Simulation summary

## scandium aluminate perovskite (Pnma, #62), Lu incorporated on the Sc sublattice (Lu_Sc), 12.5% Lu
hybrid DFT (HSE06) results
cell parameter a: 5.230 Å
lattice parameter b: 7.220 Å
lattice parameter c: 4.947 Å
average of the 8 shortest interatomic distances from the doping site: 2.322 Å
relative change in volume per atom: 0.993 %

## AgP2VS6, Mg incorporated on the P sublattice (Mg_P) in a sheet, 1 in 4
hybrid DFT (HSE06) results
remark: not the ground state
cell parameter a: 6.085 Å
lattice parameter b: 10.96 Å
height difference Δz between the highest and lowest atoms: 4.399 Å
average of the 4 shortest interatomic distances from the doping site: 2.456 Å
per-atom area change ΔA/A0: 3.771 %

## Zn6S5Se (R3, #146)
hybrid DFT (HSE06) results
cell parameter a: 6.693 Å
lattice parameter c: 19.00 Å
ρ: 4.268 g/cm^3
average nearest-neighbor distance ⟨dNN⟩: 2.358 Å
Zn–neighbour distance averaged over the 4 closest atoms: 2.370 Å

## V2Si2O7 (Fd-3m), N substituting for O (next to 2 Si), 1 in 28
DFT (r2SCAN) results
cell parameter a: 9.122 Å
average of the 2 shortest interatomic distances from the doping site: 1.800 Å
relative change in volume per atom: 0.216 %

## BZO (I4/mcm, #140), Ti incorporated on the Ba sublattice (Ti_Ba), 1 in 6
hybrid DFT (HSE06) results
cell parameter a: 5.909 Å
lattice parameter c: 8.338 Å
average of the 12 shortest interatomic distances from the doping site: 2.792 Å
relative change in volume per atom: -1.171 %

## Mo2Hg2O7 (P-1, #2), vanadium incorporated on the Mo sublattice (site 1 of 2), 1 in 8
DFT (r2SCAN) results
cell parameter a: 7.062 Å
lattice parameter b: 7.115 Å
lattice parameter c: 8.112 Å
average of the 4 shortest interatomic distances from the doping site: 1.772 Å
relative change in volume per atom: -2.734 %

## Ca3MgO4 (Cmmm), Sb substituting for Mg, 1 in 4
DFT (r2SCAN) results
cell parameter a: 6.609 Å
lattice parameter b: 9.376 Å
lattice parameter c: 3.397 Å
average of the 6 shortest interatomic distances from the doping site: 2.478 Å
relative change in volume per atom: 3.533 %

## Ti5CN4 (I4/mmm, #139)
DFT (r2SCAN) results
cell parameter a: 3.004 Å
lattice parameter c: 21.27 Å

## zinc-blende BeS (F-43m), Sn substituting for Be, 1 in 27
hybrid DFT (HSE06) results
cell parameter a: 4.917 Å
average of the 4 shortest interatomic distances from the doping site: 2.577 Å
relative change in volume per atom: 4.000 %

## La2Ag3Zn4In (P-4m2)
DFT (r2SCAN) results
cell parameter a: 4.392 Å
lattice parameter c: 11.10 Å

## LuYF6 (Fm-3m, #225)
DFT (r2SCAN) results
cell parameter a: 8.628 Å
ρ: 3.908 g/cm^3
average nearest-neighbor distance ⟨dNN⟩: 2.144 Å
F–neighbour distance averaged over the 2 closest atoms: 2.157 Å

## Li2PbGeCl6 (R3)
DFT (r2SCAN) results
cell parameter a: 6.879 Å
lattice parameter c: 18.18 Å